Calculated properties

compound  symmetry  case  functional  remark  result
Mo$_{2}$Se$_{3}$Te  P3m1  P3m1 ordering, 24% unlike pairs  PET-OMat-S+D3(BJ) (machine-learned potential)  -  energy relative to the P3m1 order with 6% unlike pairs 0.301 meV/atom
Ge$_{2}$Si  C2/m  -  DFT (PBE)  -  computed smallest direct gap 1.016 eV
ZrHf$_{3}$Si$_{4}$  Pmm2  at a pressure of 12 GPa  DFT (PBEsol)  -  density of states within about 0.2 eV of the Fermi level 0.402 states/eV per atom
cubic Laves phase Au$_{2}$Pb  -  -  DFT (PBE)  -  shear modulus (Hill average) 21.78 GPa; Young's modulus (Hill average) 60.29 GPa; elastic constant C11 113.0 GPa; elastic constant C12 73.64 GPa; elastic constant C44 23.31 GPa
Cu3VSeS3  R3m  +2.25% biaxial strain in the (0001) plane, other dimensions held  PBE0  -  computed smallest direct gap 3.111 eV
cubic lead titanium oxide  -  -  optB88-vdW  doubtful  mean electron effective mass 0.68 electron masses
SnZrF$_{6}$  -  sheet, in-plane ε$_{xx}$ = ε$_{yy}$ = -1%  DFT (PBEsol)  -  computed band gap 4.94 eV
RuCo  Cm  -4.5% uniaxial strain along [001]  DFT (PBEsol)  -  volume 11.5 Å³ per atom